Simulation summary

crystal  symmetry  case  functional  result
TaRe2Rh3 intermetallic  P2/c, no. 13  -  r2SCAN meta-GGA  density 16.41 g/cm³; energy above competing phases 111 meV/atom; cohesive energy 6.90 eV/atom; states at Fermi level 0.54 per eV per atom
Al2STe2  Imm2, no. 44  zinc-for-aluminum substitution (Zn_Al)  the study of a defect (r2SCAN+rVV10, against HSE06's band edges, with one trapped carrier's self-interaction removed)  defect's formation energy in mid-gap, under the growth that favours it 0.65 eV